{"compound": "YSc2Al", "space_group": "P4mm, No. 99", "system": "(110) slab, 4.7 Å film", "method": "PBEsol", "surface formation energy [J/m²]": 1.2}
{"compound": "ScSbTe", "space_group": "Pnma", "system": "(010) surface, 6.1 Å film", "method": "PBEsol", "surface formation energy [J/m²]": 0.9}
{"compound": "Cu2CdSiS3Se", "space_group": "Cm, No. 8", "system": "(010) slab, 3.9 Å film", "method": "PET-OMat-S (machine-learned potential)", "surface formation energy [J/m²]": 0.4}
{"compound": "Ca6PdBi2", "space_group": "P-62m, No. 189", "system": "(10-10) slab, 7.2 Å film", "method": "HSE06", "remark": "doubtful: it includes the strain energy of another functional's geometry", "surface formation energy [J/m²]": 0.5}
{"compound": "Y3Cu", "space_group": "P4/mmm, No. 123", "system": "(110) slab, 9.8 Å film", "method": "LDA", "remark": "doubtful: it includes the strain energy of another functional's geometry", "surface formation energy [J/m²]": 1.2}
{"compound": "CsCdTlCl6", "space_group": "P312, No. 149", "system": "(11-20) slab, 6.8 Å film", "method": "r2SCAN", "surface formation energy [J/m²]": 0.1}
{"compound": "V2MoPd", "space_group": "P4/mmm, No. 123", "system": "(110) slab, 6.5 Å film", "method": "r2SCAN", "surface formation energy [J/m²]": 2.3}
{"compound": "Sc2SiTe", "space_group": "R-3m, No. 166", "system": "(10-10) slab, 5.7 Å film", "method": "HSE06", "remark": "doubtful: it includes the strain energy of another functional's geometry", "surface formation energy [J/m²]": 1.2}
{"compound": "FeNi2", "space_group": "P-62m, No. 189", "system": "(10-10) slab, 5.9 Å film", "method": "r2SCAN", "remark": "doubtful: it includes the strain energy of another functional's geometry", "surface formation energy [J/m²]": 2.2}
{"compound": "Ca3PtAl3Sn2", "space_group": "P-62m, No. 189", "system": "(10-10) slab, 6.3 Å film", "method": "PET-MAD-S 1.6 (machine-learned potential)", "surface formation energy [J/m²]": 1.0}
{"compound": "RhAl3", "space_group": "P63/mmc", "system": "(11-20) surface, 4.3 Å film", "method": "HISS", "remark": "doubtful: it includes the strain energy of another functional's geometry", "surface formation energy [J/m²]": 1.6}
{"compound": "FePt3", "space_group": "I4/mmm, No. 139", "system": "(100) slab, 3.9 Å film", "method": "PBEsol", "surface formation energy [J/m²]": 2.3}